Q: What does HSE06 give for the (010) ZrTa2C3 surface [C2/c, monoclinic] (14.3 Å film) (remark: doubtful: it includes the strain energy of another functional's geometry)?
A: The surface energy is 3.39 J/m2.

Task: estimate the HSE06 result for the (001) La2NiS surface [Cmcm, orthorhombic] (8.2 Å film).
Answer: calculated band gap 0.00 eV

Task: estimate the PBEsol result for InGa3Al2N6 [P2, monoclinic] (remark: doubtful: it relaxed to a cell whose proportions differ from the given one's by over 8%).
Answer: calculated widest gap near the Fermi level 1.773 eV and calculated gap between filled and empty levels 1.773 eV

Task: estimate the LDA result for Bi substituting for Ge in thortveitite-type In2Ge2O7 [C2/m] (1 in 6).
Answer: calculated widest gap near the Fermi level 0.891 eV and calculated gap between filled and empty levels 0.000 eV
In the lab, undoped In2Ge2O7 (C2/m) shows a band gap of 4.43 eV.

Q: What does r²SCAN+rVV10 give for the (11-20) BaOsF6 surface [R-3m, rhombohedral] (3.8 Å film)?
A: The largest spin moment on one atom is 1.203 μB.

Q: What does PBEsol give for an aluminum atom occupying a tin lattice site (AlSn) (next to 3 Ge and 1 Sn) in Sn3Ge3Si2 [Pm, monoclinic] (1 in 12)?
A: The substitution energy is 0.14 eV.

Task: estimate the PBEsol result for a neutral Ag vacancy in AgTaO3 [R-3c] (40-atom cell) (remark: doubtful: the moment doesn't fit the electron count, so bands are partly filled on this k-mesh).
Answer: net spin moment of the cell 0.524 μB and largest spin moment on one atom 0.050 μB

Q: What does OFR2 give for a silver atom occupying a silicon lattice site (AgSi) (site 1 of 2) in alpha-Si3N4 [P31c, trigonal] (1 in 24)?
A: The net spin moment of the cell is 1 μB and the largest spin moment on one atom is 0.262 μB.

Q: What does HSE06 give for the (010) surface of RbInP [C2/m] (10.4 Å film)?
A: The mean distance to the nearest neighbour is 2.799 Å, the distance between the film's outermost nuclei is 9.341 Å and the shortest distance between two atoms is 2.456 Å.

Task: estimate the r2SCAN result for the (11-20) BaReF6 surface [R-3m, rhombohedral] (3.7 Å film).
Answer: net moment 0.38 μB/atom

Q: What does BLYP give for a tungsten atom occupying a tin lattice site (WSn) in Cu2HgSnTe4 [I-42m, tetragonal] (1 in 4) (remark: doubtful: it includes the strain energy of another functional's geometry)?
A: The substitution energy is 2.23 eV.

Q: What does HSE06 give for the (10-11) MgHfO3 surface [R-3, rhombohedral] (4.4 Å film)?
A: The calculated smallest direct gap is 5.407 eV.

Task: estimate the r2SCAN result for Cd3Zn2HgO6 [C2/m, monoclinic] (remark: doubtful: the cell and its end members may not have kept one structure).
Answer: energy of mixing from CdHgO2 and CdZnO2 in the R-3m structure 58.74 meV/atom

Task: estimate the r²SCAN+rVV10 result for the neutral arsenic vacancy (VAs) (site 3 of 4) in Ga8As5Sb3 [Pmm2, orthorhombic] (32-atom cell).
Answer: calculated gap between filled and empty levels 0.000 eV

Task: estimate the HSE06 result for the (001) Sr3Zn3Ga surface [P-1, triclinic] (14.6 Å film) (remark: doubtful: it includes the strain energy of another functional's geometry).
Answer: surface energy 0.67 J/m2

Task: estimate the PET-MAD-S 1.6 (machine-learned potential) result for Y2Al3S6 [C2, monoclinic].
Answer: energy of formation -1.45 eV/atom

Q: What does PBEsol give for the (100) Ta2Ge surface [Pnma, orthorhombic] (13.6 Å film)?
A: The density of states within about 0.2 eV of the Fermi level is 0.580 states/eV per atom.

Q: What does SCAN+rVV10 give for the neutral tin vacancy (VSn) (4-fold site) in Sr2Rh4Sn3Sb [P-4m2, tetragonal] (30-atom cell)?
A: The density of states within about 0.4 eV of the Fermi level is 0.557 states/eV per atom.

Q: What does r2SCAN give for neutral arsenic on the indium site (AsIn) in InGaAl4As6 [P3m1, trigonal] (48-atom cell, from the pure elements)?
A: The defect formation energy is 1.70 eV.

Q: What does PBEsol give for the (010) surface of HfZrN2 [C2/m] (6.3 Å film)?
A: The calculated band gap is 0.00 eV.

Task: estimate the LDA result for the (010) Hf2RuPdBi2 surface [I-42d, tetragonal] (9.0 Å film).
Answer: work function 4.24 eV

Q: What does HSE06 give for the (001) cubic CaZrF6 surface [Fm-3m, cubic] (4.3 Å film)?
A: The electron affinity is 2.26 eV.

Q: What does v2-sregTM give for the (100) CrRu2 surface [C2/m, monoclinic] (9.3 Å film)?
A: The density of states within about 0.2 eV of the Fermi level is 1.165 states/eV per atom.

Q: What does r2SCAN give for the (100) zircon LuVO4 surface (3.5 Å film)?
A: The ionization energy is 7.41 eV.

Q: What does MVS give for neutral sulfur on the selenium site (SSe) in Ba2TaS2Se2 [I4/mmm, tetragonal] (35-atom cell)?
A: The density of states within about 0.4 eV of the Fermi level is 0.366 states/eV per atom.

Task: estimate the HSE06 result for a two-dimensional (2D) nanosheet of CaTlI3 [P21/m, monoclinic] (3 layers).
Answer: mean electron mass 0.87 m_e

Task: estimate the vdW-DF result for the (11-20) BaGeOsO6 surface [P312, trigonal] (5.2 Å film) (remark: doubtful: it includes the strain energy of another functional's geometry).
Answer: surface energy 0.43 J/m2

Q: What does PBEsol give for the (11-20) PdNiCuIn2 surface [P3m1, trigonal] (4.3 Å film)?
A: The surface energy is 1.13 J/m2.

Task: estimate the rVV10 result for a sheet of C3NH5Br [P-1] (1 layer).
Answer: hole mass (harmonic mean over directions) 3.518 m_e

Q: What does PBEsol give for a tin atom occupying a bismuth lattice site (SnBi) in CaScBi2 [R-3m, rhombohedral] (1 in 14)?
A: The density of states within about 0.4 eV of the Fermi level is 0.418 states/eV per atom.

Task: estimate the HSE06 result for Sc5Al3N8 [P4mm, tetragonal].
Answer: calculated widest gap near the Fermi level 1.273 eV and calculated gap between filled and empty levels 1.273 eV

Task: estimate the PBEsol+DMFT result for a two-dimensional (2D) nanosheet of MnS6F2 [C2/m, monoclinic] (1 layer) (remark: not the ground state).
Answer: largest lasting moment of a d shell in the paramagnet 4.898 μB and largest instantaneous moment of a d shell 4.909 μB